SmPd5Cu4 [Cmmm] | r²SCAN | phonon-limited resistivity at 300 K along the best direction in r2SCAN: 9.97 μΩ cm | ratio of the highest to the lowest resistivity by direction in r2SCAN: 1.19 | phonon-limited resistivity at 77 K by Ziman's formula in r2SCAN: 2.02 μΩ cm | rise of the phonon-limited resistivity with temperature at 300 K in r2SCAN: 0.353 % per K | Drude lifetime of the electrons at 300 K in r2SCAN: 32.0 fs | plasma energy in r2SCAN: 3.71 eV
intermetallic Y<sub>2</sub>Au<sub>2</sub>In [#127] | r²SCAN | phonon-limited resistivity at 300 K along the best direction in r2SCAN: 25.40 μΩ cm | ratio of the highest to the lowest resistivity by direction in r2SCAN: 2.66 | phonon-limited resistivity at 77 K by Ziman's formula in r2SCAN: 9.32 μΩ cm | rise of the phonon-limited resistivity with temperature at 300 K in r2SCAN: 0.343 % per K | Drude lifetime of the electrons at 300 K in r2SCAN: 7.0 fs | plasma energy in r2SCAN: 4.01 eV
ScHfZnGa<sub>3</sub>Al<sub>10</sub> [#99] | r²SCAN | phonon-limited resistivity at 300 K along the best direction in r2SCAN: 15.07 μΩ cm | ratio of the highest to the lowest resistivity by direction in r2SCAN: 2.87 | phonon-limited resistivity at 77 K by Ziman's formula in r2SCAN: 2.68 μΩ cm | rise of the phonon-limited resistivity with temperature at 300 K in r2SCAN: 0.376 % per K | Drude lifetime of the electrons at 300 K in r2SCAN: 9.3 fs | plasma energy in r2SCAN: 5.23 eV
intermetallic TiNb<sub>4</sub>MoSn<sub>2</sub> [#115] | r²SCAN | phonon-limited resistivity at 300 K along the best direction in r2SCAN: 165.88 μΩ cm | ratio of the highest to the lowest resistivity by direction in r2SCAN: 1.33 | phonon-limited resistivity at 77 K by Ziman's formula in r2SCAN: 33.25 μΩ cm | rise of the phonon-limited resistivity with temperature at 300 K in r2SCAN: 0.358 % per K | Drude lifetime of the electrons at 300 K in r2SCAN: 2.7 fs | plasma energy in r2SCAN: 2.99 eV
SnP [I4mm] | r²SCAN | phonon-limited resistivity at 300 K along the best direction in r2SCAN: 6.00 μΩ cm | ratio of the highest to the lowest resistivity by direction in r2SCAN: 8.04 | phonon-limited resistivity at 77 K by Ziman's formula in r2SCAN: 1.07 μΩ cm | rise of the phonon-limited resistivity with temperature at 300 K in r2SCAN: 0.377 % per K | Drude lifetime of the electrons at 300 K in r2SCAN: 10.6 fs | plasma energy in r2SCAN: 7.39 eV
intermetallic Pm<sub>5</sub>Ni<sub>2</sub> [#15] | r²SCAN | phonon-limited resistivity at 300 K along the best direction in r2SCAN: 231.72 μΩ cm
scandium hafnium carbide (ScHf<sub>3</sub>C<sub>4</sub>) [#221] | r²SCAN | phonon-limited resistivity at 300 K along the best direction in r2SCAN: 8.04 μΩ cm | ratio of the highest to the lowest resistivity by direction in r2SCAN: 1.00 | phonon-limited resistivity at 77 K by Ziman's formula in r2SCAN: 0.53 μΩ cm | rise of the phonon-limited resistivity with temperature at 300 K: 0.509 % per K | Drude lifetime of the electrons at 300 K in r2SCAN: 22.9 fs | plasma energy in r2SCAN: 5.16 eV
Lu<sub>3</sub>GeSe<sub>2</sub> [#71] | r²SCAN | phonon-limited resistivity at 300 K along the best direction in r2SCAN: 16.72 μΩ cm | ratio of the highest to the lowest resistivity by direction in r2SCAN: 1.20 | phonon-limited resistivity at 77 K by Ziman's formula in r2SCAN: 3.33 μΩ cm | rise of the phonon-limited resistivity with temperature at 300 K in r2SCAN: 0.353 % per K | Drude lifetime of the electrons at 300 K: 14.1 fs | plasma energy in r2SCAN: 4.32 eV
YB [R-3m] | r²SCAN | phonon-limited resistivity at 300 K along the best direction in r2SCAN: 37.87 μΩ cm | ratio of the highest to the lowest resistivity by direction in r2SCAN: 1.54 | phonon-limited resistivity at 77 K by Ziman's formula in r2SCAN: 5.58 μΩ cm | rise of the phonon-limited resistivity with temperature at 300 K in r2SCAN: 0.398 % per K | Drude lifetime of the electrons at 300 K in r2SCAN: 6.6 fs | plasma energy in r2SCAN: 4.16 eV
intermetallic CuBe<sub>3</sub>Al<sub>2</sub> [#194] | r²SCAN | phonon-limited resistivity at 300 K along the best direction in r2SCAN: 9.59 μΩ cm | ratio of the highest to the lowest resistivity by direction in r2SCAN: 1.55 | phonon-limited resistivity at 77 K by Ziman's formula in r2SCAN: 0.84 μΩ cm | rise of the phonon-limited resistivity with temperature at 300 K in r2SCAN: 0.465 % per K | Drude lifetime of the electrons at 300 K in r2SCAN: 13.5 fs | plasma energy in r2SCAN: 5.37 eV
intermetallic KBaAu<sub>4</sub> [#191] | r²SCAN | phonon-limited resistivity at 300 K along the best direction in r2SCAN: 14.79 μΩ cm | ratio of the highest to the lowest resistivity by direction in r2SCAN: 3.73 | phonon-limited resistivity at 77 K by Ziman's formula in r2SCAN: 4.49 μΩ cm | rise of the phonon-limited resistivity with temperature at 300 K in r2SCAN: 0.339 % per K | Drude lifetime of the electrons at 300 K in r2SCAN: 14.6 fs | plasma energy in r2SCAN: 4.14 eV
scandium zirconium nitride (ScZr<sub>3</sub>N<sub>4</sub>) [#221] | r²SCAN | phonon-limited resistivity at 300 K along the best direction in r2SCAN: 12.72 μΩ cm | ratio of the highest to the lowest resistivity by direction in r2SCAN: 1.00 | phonon-limited resistivity at 77 K by Ziman's formula: 0.96 μΩ cm | rise of the phonon-limited resistivity with temperature at 300 K in r2SCAN: 0.446 % per K | Drude lifetime of the electrons at 300 K in r2SCAN: 6.5 fs | plasma energy in r2SCAN: 7.72 eV
intermetallic TiNb<sub>2</sub>Cu [#129] | r²SCAN | phonon-limited resistivity at 300 K along the best direction in r2SCAN: 36.35 μΩ cm | ratio of the highest to the lowest resistivity by direction in r2SCAN: 4.00 | phonon-limited resistivity at 77 K by Ziman's formula in r2SCAN: 7.99 μΩ cm | rise of the phonon-limited resistivity with temperature at 300 K in r2SCAN: 0.359 % per K | Drude lifetime of the electrons at 300 K in r2SCAN: 3.6 fs | plasma energy in r2SCAN: 5.26 eV
hafnium niobium nitride (Hf<sub>6</sub>NbN<sub>7</sub>) [#148] | r²SCAN | phonon-limited resistivity at 300 K along the best direction in r2SCAN: 37.46 μΩ cm | ratio of the highest to the lowest resistivity by direction in r2SCAN: 1.22 | phonon-limited resistivity at 77 K by Ziman's formula in r2SCAN: 6.43 μΩ cm | rise of the phonon-limited resistivity with temperature at 300 K in r2SCAN: 0.386 % per K | Drude lifetime of the electrons at 300 K in r2SCAN: 3.2 fs | plasma energy in r2SCAN: 6.21 eV
intermetallic CaAu<sub>2</sub> [#74] | r²SCAN | phonon-limited resistivity at 300 K along the best direction in r2SCAN: 10.02 μΩ cm | ratio of the highest to the lowest resistivity by direction in r2SCAN: 1.88 | phonon-limited resistivity at 77 K by Ziman's formula in r2SCAN: 2.91 μΩ cm | rise of the phonon-limited resistivity with temperature at 300 K in r2SCAN: 0.341 % per K | Drude lifetime of the electrons at 300 K in r2SCAN: 13.2 fs | plasma energy in r2SCAN: 5.36 eV
LiPd2Cu2 [R-3m] | r²SCAN | phonon-limited resistivity at 300 K along the best direction in r2SCAN: 4.05 μΩ cm
barium iridium arsenide (BaIr<sub>2</sub>As<sub>2</sub>) [#139] | r²SCAN | phonon-limited resistivity at 300 K along the best direction in r2SCAN: 44.10 μΩ cm | ratio of the highest to the lowest resistivity by direction in r2SCAN: 1.13 | phonon-limited resistivity at 77 K by Ziman's formula in r2SCAN: 9.49 μΩ cm | rise of the phonon-limited resistivity with temperature at 300 K in r2SCAN: 0.348 % per K | Drude lifetime of the electrons at 300 K in r2SCAN: 5.9 fs | plasma energy in r2SCAN: 4.17 eV
TiNb3 [Immm] | r²SCAN | phonon-limited resistivity at 300 K along the best direction in r2SCAN: 35.13 μΩ cm | ratio of the highest to the lowest resistivity by direction in r2SCAN: 1.78 | phonon-limited resistivity at 77 K by Ziman's formula in r2SCAN: 8.10 μΩ cm | rise of the phonon-limited resistivity with temperature at 300 K in r2SCAN: 0.354 % per K | Drude lifetime of the electrons at 300 K in r2SCAN: 2.8 fs | plasma energy in r2SCAN: 6.10 eV
Zr2BeBN [P63/mmc] | r²SCAN | phonon-limited resistivity at 300 K along the best direction in r2SCAN: 12.83 μΩ cm
intermetallic CaNi<sub>2</sub>Cu<sub>2</sub>Al [#65] | r²SCAN | phonon-limited resistivity at 300 K along the best direction in r2SCAN: 6.25 μΩ cm | ratio of the highest to the lowest resistivity by direction in r2SCAN: 2.81 | phonon-limited resistivity at 77 K by Ziman's formula in r2SCAN: 1.69 μΩ cm | rise of the phonon-limited resistivity with temperature at 300 K in r2SCAN: 0.365 % per K | Drude lifetime of the electrons at 300 K in r2SCAN: 19.9 fs | plasma energy in r2SCAN: 4.76 eV
intermetallic SmRhBi [#62] | r²SCAN | phonon-limited resistivity at 300 K along the best direction in r2SCAN: 47.63 μΩ cm
CuAuAl4 [P4/mmm] | r²SCAN | phonon-limited resistivity at 300 K along the best direction in r2SCAN: 6.03 μΩ cm | ratio of the highest to the lowest resistivity by direction in r2SCAN: 1.36 | phonon-limited resistivity at 77 K by Ziman's formula in r2SCAN: 0.75 μΩ cm | rise of the phonon-limited resistivity with temperature at 300 K in r2SCAN: 0.394 % per K | Drude lifetime of the electrons at 300 K: 14.8 fs | plasma energy in r2SCAN: 7.07 eV
Zr<sub>3</sub>TiNbBeB<sub>9</sub> [#156] | r²SCAN | phonon-limited resistivity at 300 K along the best direction in r2SCAN: 8.01 μΩ cm | ratio of the highest to the lowest resistivity by direction in r2SCAN: 1.36 | phonon-limited resistivity at 77 K by Ziman's formula in r2SCAN: 0.39 μΩ cm | rise of the phonon-limited resistivity with temperature at 300 K in r2SCAN: 0.522 % per K | Drude lifetime of the electrons at 300 K in r2SCAN: 44.5 fs | plasma energy in r2SCAN: 3.53 eV
intermetallic Pd<sub>3</sub>Au<sub>2</sub>Cd [#12] | r²SCAN | phonon-limited resistivity at 300 K along the best direction in r2SCAN: 2.85 μΩ cm
ruthenium osmium silicide (Ru<sub>3</sub>OsSi<sub>4</sub>) [#229] | r²SCAN | phonon-limited resistivity at 300 K along the best direction in r2SCAN: 4.27 μΩ cm | ratio of the highest to the lowest resistivity by direction in r2SCAN: 1.00 | phonon-limited resistivity at 77 K by Ziman's formula in r2SCAN: 0.61 μΩ cm | rise of the phonon-limited resistivity with temperature at 300 K in r2SCAN: 0.380 % per K | Drude lifetime of the electrons at 300 K in r2SCAN: 29.4 fs | plasma energy in r2SCAN: 6.25 eV
hafnium tin boride (Hf<sub>2</sub>SnB<sub>2</sub>) [#166] | r²SCAN | phonon-limited resistivity at 300 K along the best direction in r2SCAN: 11.25 μΩ cm | ratio of the highest to the lowest resistivity by direction in r2SCAN: 2.20 | phonon-limited resistivity at 77 K by Ziman's formula in r2SCAN: 2.22 μΩ cm | rise of the phonon-limited resistivity with temperature at 300 K in r2SCAN: 0.381 % per K | Drude lifetime of the electrons at 300 K: 12.1 fs | plasma energy in r2SCAN: 5.42 eV
aluminum zirconium nitride (AlZr<sub>6</sub>N<sub>4</sub>) [#63] | r²SCAN | phonon-limited resistivity at 300 K along the best direction in r2SCAN: 38.48 μΩ cm
ScTi<sub>4</sub>B<sub>6</sub>C<sub>2</sub> [#166] | r²SCAN | phonon-limited resistivity at 300 K along the best direction in r2SCAN: 9.75 μΩ cm | ratio of the highest to the lowest resistivity by direction in r2SCAN: 1.11 | phonon-limited resistivity at 77 K by Ziman's formula in r2SCAN: 0.24 μΩ cm | rise of the phonon-limited resistivity with temperature at 300 K in r2SCAN: 0.559 % per K | Drude lifetime of the electrons at 300 K: 36.6 fs | plasma energy in r2SCAN: 3.64 eV
intermetallic ScGa<sub>2</sub> [#63] | r²SCAN | phonon-limited resistivity at 300 K along the best direction in r2SCAN: 20.94 μΩ cm | ratio of the highest to the lowest resistivity by direction in r2SCAN: 2.05 | phonon-limited resistivity at 77 K by Ziman's formula in r2SCAN: 4.20 μΩ cm | rise of the phonon-limited resistivity with temperature at 300 K in r2SCAN: 0.362 % per K | Drude lifetime of the electrons at 300 K in r2SCAN: 9.7 fs | plasma energy in r2SCAN: 4.37 eV
intermetallic Hf<sub>6</sub>MoZn<sub>5</sub> [#65] | r²SCAN | phonon-limited resistivity at 300 K along the best direction in r2SCAN: 43.66 μΩ cm
scandium zinc aluminum germanide (Sc<sub>3</sub>ZnAl<sub>7</sub>Ge) [#2] | r²SCAN | phonon-limited resistivity at 300 K along the best direction in r2SCAN: 10.83 μΩ cm | ratio of the highest to the lowest resistivity by direction in r2SCAN: 1.11 | phonon-limited resistivity at 77 K by Ziman's formula in r2SCAN: 1.16 μΩ cm | rise of the phonon-limited resistivity with temperature at 300 K in r2SCAN: 0.394 % per K | Drude lifetime of the electrons at 300 K in r2SCAN: 15.3 fs | plasma energy in r2SCAN: 5.30 eV
NiAs-type PtSb [#194] | r²SCAN | phonon-limited resistivity at 300 K along the best direction in r2SCAN: 17.15 μΩ cm | ratio of the highest to the lowest resistivity by direction in r2SCAN: 1.23 | phonon-limited resistivity at 77 K by Ziman's formula: 3.98 μΩ cm | rise of the phonon-limited resistivity with temperature at 300 K in r2SCAN: 0.342 % per K | Drude lifetime of the electrons at 300 K in r2SCAN: 6.3 fs | plasma energy in r2SCAN: 6.51 eV